Computed values

Formula & Case & Method & Remark & ε(-1/-2) − E$_{VBM}$, 4H-SiC [eV] & ε(-2/-3) − E$_{VBM}$, 4H-SiC [eV] \\
\hline
Si vacancy with added H near the interface of nitrided SiO2 on 4H-SiC(11-20) & site 2.2 Å into 4H-SiC from slab interface 1 & HSE06 & one site in one model; this method missed its lab check & 2.29 & 2.84 \\